Calculated properties

An In atom (neighbours O at 2.09, 2.10, 2.18, 2.18 and 2.21 Å; nearest metal Zn at 3.26 Å; 4.86 Å from the defect) at an O vacancy (charge +1; the missing O was bonded to 2 In and 1 Ga; nearest metals In at 2.1 Å, In at 2.2 Å, Ga at 3.0 Å, In at 3.2 Å and Ga at 3.5 Å) in amorphous InGaZnO$_4$ was studied in HSE06 on r2SCAN geometries (remark: not checked against measurements; a learned potential made the glass; it may ionize in a larger cell; this method's Ga and In couplings were 30 to 70% too small in two measured radicals; the isotropic part lacks core polarization; this form is never the stable one in HSE06), where its A$_{iso}$(¹¹⁵In) equals 235 MHz, its principal hyperfine parameter A$_{ii}$ of ¹¹⁵In (smallest in magnitude) equals 229 MHz, its middle eigenvalue of the In-115 hyperfine matrix (ordered by magnitude) equals 230 MHz and its ¹¹⁵In HFCC (largest-magnitude principal component) equals 247 MHz.

Within r2SCAN+rVV10, the reaction O-SiMe3* + ZnEt2 → O-ZnEt* + SiMe3Et (inhibitor's displacement; following O-H* + SiMe3(NMe2) → O-SiMe3* + HNMe2; the grafted Si is bonded to one O of the surface) on α-cristobalite SiO2(101) with 4.9 single silanols per nm² (1.63 nm² cell) is found to have a length of the newly formed Zn-O bond in the product of 1.80 Å.